## Ag₄AlIn₂ in Cm
r2SCAN results
formation enthalpy: 0.02 eV per atom

## Nb₃V in Cmcm
r2SCAN results
formation enthalpy: 0.03 eV per atom

## AsBi₂Zr₆ in P6̄2m
r2SCAN results
formation enthalpy: -0.64 eV per atom

## Cr₄GaNi₁₅ in P4/mmm
r2SCAN results
formation enthalpy: -0.04 eV per atom

## Al₂CeLaO₆ in P4/mmm
r2SCAN+U results
formation enthalpy: -3.69 eV per atom

## CEu₂O₅ in Cmcm
r2SCAN results
formation enthalpy: -2.63 eV per atom

## Tl2US2Br4 in C2/m
r2SCAN+rVV10 results
formation enthalpy: -1.07 eV per atom

## Cu₂InRhSc₄ in R3̄m
r2SCAN results
formation enthalpy: -0.53 eV per atom